Calculated properties

At the DFT-r2SCAN level, Na₃AuIn₂ in Fd-3m shows a DOS at the Fermi level of 0.45 per eV per atom.

At the DFT-r2SCAN level, HfCoNiZn in F-43m shows a DOS at the Fermi level of 0.37 per eV per atom.